DFT results

Task: estimate the PET-OMat-S+D3(BJ) (machine-learned potential) result for InGa2AlO6 (R-3).
Answer: bulk modulus K 172 GPa

Task: estimate the r2SCAN+D3(BJ) result for Sr5CaAg4Zn2 (C2/m).
Answer: electronic density of states near the Fermi level (within about 0.4 eV) 0.717 states/eV per atom and excess enthalpy over a mechanical mixture of Cmmm Ca3Ag2Zn and Cmmm Sr3Ag2Zn 8.742 meV per atom

Q: What does WC give for Cs2AuBr (R3m)?
A: The enthalpy of formation is -1.0 eV per atom.

Q: What does HSE06 give for V2O5 (Cc)?
A: The calculated energy band gap is 2.8 eV.
In experiments on V2O5 (Pmmn), the band gap is 2.34 eV.

Q: What does PBEsol give for RbK3S2 (P-4m2)?
A: The ε_s is 6.

Task: estimate the r²SCAN result for Ni2GaZn (P6_3/mmc).
Answer: electronic density of states near the Fermi level (within about 0.2 eV) 0.520 states/eV per atom

Task: estimate the PBEsol result for MgGeSe2 (P-3m1).
Answer: elastic tensor component C13 40.41 GPa, elastic tensor component C33 121.5 GPa, elastic tensor component C44 43.61 GPa, VRH Poisson's ratio 0.260, speed of sound (longitudinal, polycrystalline) 4.803 km s⁻¹ and aggregate shear-wave velocity V_S 2.734 km s⁻¹

Task: estimate the r²SCAN result for Sr4As2ClBr (P2/m) ((100) biaxial strain, ε = +2%).
Answer: first-shell Cl bond distance (max.) 3.335 Å and lattice strain Δd/d_0 of the (100) planes -1.755 %

Task: estimate the PET-MAD-S 1.6+D3(BJ) (machine-learned potential) result for SrIn2O4 (Pnma) (+2.4% uniaxial strain along [001]).
Answer: strain energy 4.381 meV per atom and σ (uniaxial, tension positive) 4.445 GPa

Q: What does r²SCAN give for ZrSnTe4 (P2/m)?
A: The calculated energy band gap is 0.0 eV.

Task: estimate the PET-OMat-S (machine-learned potential) result for Au10InSn (C2/m).
Answer: mean atomic volume 19 Å^3/atom

Task: estimate the PBEsol+D3(BJ) result for AcScTeO6 (P312) (-1% strain applied along the [0001] axis) (remark: without LO-TO splitting).
Answer: maximum zone-center phonon frequency (no LO-TO splitting) 688 cm-1

Task: estimate the SevenNet-0 (machine-learned potential) result for V5Ni (Cmmm) (remark: without LO-TO splitting).
Answer: maximum zone-center phonon frequency (no LO-TO splitting) 226 cm-1

Task: estimate the r2SCAN+D3(BJ) result for InSb3SeTe5 (R3m) (remark: without LO-TO splitting).
Answer: maximum zone-center phonon frequency (no LO-TO splitting) 179 cm-1

Task: estimate the HSE06 result for CdZn7S6Se2 (P3m1).
Answer: calculated energy band gap 2.5 eV

Q: What does LMBJ give for Zn2SiO4 (I-42m)?
A: The effective mass of electrons is 0.47 m_e.